Simulation summary

4H-silicon carbide (space group No. 186), B_i, 4H polytype, +3 charge state, defect concentration 1×10²⁰ cm⁻³, free-carrier scattering neglected, directionally averaged; PBEsol (partly with r2SCAN force constants) + T-matrix and Boltzmann transport (remark: the same calculation in r2SCAN missed its lab check on dopants that give free carriers; the defect's scattering is probably a little low; from a small supercell, whose images affect the defect strongly); lattice thermal conductivity at 300 K with a boundary scattering length of 20 nm 24.5 W m⁻¹ K⁻¹; lattice thermal conductivity at 300 K with a boundary scattering length of 100 nm 58.5 W m⁻¹ K⁻¹; lattice thermal conductivity at 300 K with a boundary scattering length of 1000 nm 145 W m⁻¹ K⁻¹